We ran r²SCAN on praseodymium nickel germanide (PrNiGe2) (space group Cmcm, No. 63) and found that its average Bader volume of Pr is 20.4 Å3, its average Bader volume of Ni is 14.3 Å3 and its average Bader volume of Ge is 20.3 Å3.

When Na3HfF7 (space group Cm) is calculated with r²SCAN + spin-orbit coupling, the spin-orbit-induced spin splitting in the valence band is 0.00 meV and the spin-orbit-induced spin splitting in the conduction band is 0.00 meV.